Computed values

r2SCAN meta-GGA predicts that ilmenite-type LiNbO3 [R-3] (+3% shear strain between [1-100] and [11-20]) has a frequency of the lowest Γ-point optical mode (negative values denote imaginary frequencies) of 172.9 cm⁻¹.
HSE06 hybrid DFT gives Zn3Cd2Se3Te2 [#160] (+1% biaxial strain in the (11-20) plane) a calculated smallest valence-to-conduction band gap at the same k-point of 0.812 eV, a strain energy of 1.611 meV/atom and a mean in-plane stress (negative in compression) of 0.916 GPa.
rSCAN predicts that SnSi5C2 [Amm2] has a heat of formation of 0.39 eV atom⁻¹.
r2SCAN meta-GGA predicts that SrSbH [#160] has a heat of formation of -0.68 eV atom⁻¹.